crystal & system & method & remark & result \\
\hline
equilibrium [Ca(H$_{2}$O)$_{8}$]²⁺ + C$_{10}$H$_{12}$N$_{2}$O$_{8}$⁴⁻ ⇌ [Ca(C$_{10}$H$_{12}$N$_{2}$O$_{8}$)(H$_{2}$O)$_{2}$]²⁻ + 6 H$_{2}$O in aqueous solution & ligand, in any protonation state: ethylenediaminetetraacetate & r2SCAN-D4/SMD//B3LYP-D4 with 12 explicit outer waters & the same calculation in ωB97M-V/SMD missed its lab check; the method's mean absolute error on like measurements is 2.9 log units & lg K for complex formation at 25 °C 27.4 \\
anation of aqueous [GaBr(H$_{2}$O)$_{5}$]²⁺ by Br⁻ yielding [GaBr$_{2}$(H$_{2}$O)$_{4}$]⁺ + H$_{2}$O & - & LC-ωPBE-D3(BJ)/SMD//B3LYP-D4 with no outer waters & the same calculation in ωB97M-V/SMD missed its lab check; the method's mean absolute error on like measurements is 10.4 log units & lg K for complex formation at 25 °C 7.6 \\
the aqueous equilibrium [Zn(H2O)6]²⁺ + C5H7NO4²⁻ ⇌ [Zn(C5H7NO4)(H2O)4] + 2 H2O & ligand, in any protonation state: L-glutamate & ωB97M-V/SMD//B3LYP-D4 with 12 explicit outer waters & this method missed its lab check; the method's mean absolute error on like measurements is 2.5 log units & lg K for complex formation at 25 °C 8.5; Δ$_{r}$G° at 25 °C -48.4 kJ mol⁻¹ \\
aqueous complex formation ([Pb(C$_{2}$H$_{7}$NO)(H$_{2}$O)$_{4}$]^2+ + C$_{2}$H$_{7}$NO = [Pb(C$_{2}$H$_{7}$NO)$_{2}$(H$_{2}$O)]^2+ + 3 H$_{2}$O) & ligand, in any protonation state: ethanolamine & ωB97M-V/C-PCM//B3LYP-D4 with no outer waters & the same calculation in ωB97M-V/SMD missed its lab check & lg K for complex formation at 25 °C 5.6 \\
solution-phase step [Pb(C$_{3}$H$_{4}$N$_{2}$)(H$_{2}$O)$_{4}$]²⁺ + C$_{3}$H$_{4}$N$_{2}$ → [Pb(C$_{3}$H$_{4}$N$_{2}$)$_{2}$(H$_{2}$O)$_{4}$]²⁺ (solvent: water) & ligand, in any protonation state: pyrazole & ωB97M-V/C-PCM//B3LYP-D4 with no outer waters & the same calculation in ωB97M-V/SMD missed its lab check & lg K for complex formation at 25 °C 2.7 \\
[Ce(C$_{5}$H$_{7}$O$_{2}$)(H$_{2}$O)$_{7}$]²⁺ + C$_{5}$H$_{7}$O$_{2}$⁻ = [Ce(C$_{5}$H$_{7}$O$_{2}$)$_{2}$(H$_{2}$O)$_{4}$]⁺ + 3 H$_{2}$O (aqueous) & ligand, in any protonation state: acetylacetonate & r2SCAN-D4/SMD//B3LYP-D4 with no outer waters & the same calculation in ωB97M-V/SMD missed its lab check; the method's mean absolute error on like measurements is 10.1 log units; Ce's f orbital was held fixed, which can move it by several kJ/mol & lg K for complex formation at 25 °C 10.8 \\
solution-phase equilibrium NO$_{3}$⁻ + [Au(NO$_{3}$)(H$_{2}$O)$_{3}$]²⁺ ⇌ [Au(NO$_{3}$)$_{2}$(H$_{2}$O)$_{2}$]⁺ + H$_{2}$O (solvent: water) & ligand, in any protonation state: nitrate & PBE0-D3(BJ)/SMD//B3LYP-D4 with no outer waters & the same calculation in ωB97M-V/SMD missed its lab check; the method's mean absolute error on like measurements is 10.0 log units & lg K for complex formation at 25 °C 9.6 \\
the aqueous equilibrium [Cu(H2O)6]²⁺ + C5HF6O2⁻ ⇌ [Cu(C5HF6O2)(H2O)4]⁺ + 2 H2O & ligand, in any protonation state: hexafluoroacetylacetonate & LC-ωPBE-D3(BJ)/SMD//B3LYP-D4 with no outer waters & the same calculation in ωB97M-V/SMD missed its lab check; the method's mean absolute error on like measurements is 10.4 log units & lg K for complex formation at 25 °C 9.7 \\